Computed values

rigid-ion Morse (force field) run on tetragonal strontium orthogermanate (I4/mmm, no. 139) finished: volume = 13.1 Å³ per atom
BEEF-vdW run on tetragonal PdCu3 (I4/mmm, no. 139) finished: resistivity times mean free path, ρλ (in the basal plane) = 9.210 10⁻¹⁶ Ω m², resistivity times mean free path, ρλ (along c) = 7.838 10⁻¹⁶ Ω m²